Simulation summary

Q: What does r2SCAN+rVV10 give for Sn₅S₂Br₆ in C2/m?
A: The n(Sn 5s) per atom summed over filled states is 1.9, the occupied Sn 5s band centre relative to the VBM is -5.25 eV, the n(Sn 5p) per atom summed over filled states is 1.5, the n(S 3p) per atom summed over filled states is 4.6, the occupied S 3p band centre relative to the VBM is -3.01 eV and the n(Br 4p) per atom summed over filled states is 5.4.

Task: estimate the r2SCAN result for Li₃Ac₂InPb₄ in P-4m2.
Answer: n(Ac 6d) per atom summed over filled states 2.1, normalized first moment of the occupied Ac 6d projected density of states about EF -2.31 eV, n(Ac 5f) per atom summed over filled states 0.4, normalized first moment of the occupied Ac 5f projected density of states about EF -2.95 eV, n(In 5s) per atom summed over filled states 1.1 and normalized first moment of the occupied In 5s projected density of states about EF -6.04 eV